Computed values

Q: What does HSE06 on r2SCAN geometries give for an O atom (bonded to 1 In, 1 Ga and 2 Zn; 3.96 Å from the defect) at an O vacancy holding one H (charge +1; as H on metal; the missing O was bonded to 2 In, 1 Ga and 1 Zn; nearest metals Ga at 1.8 Å, In at 2.2 Å, In at 2.6 Å, Zn at 3.6 Å and Zn at 3.7 Å) in reduced-density amorphous InGaZnO4 (ρ = 5.53 g cm⁻³) (remark: such values missed their lab check; a learned potential made the glass; includes a lasting rearrangement of the glass)?
A: The nuclear quadrupole coupling constant C_Q of ¹⁷O is 3.78 MHz.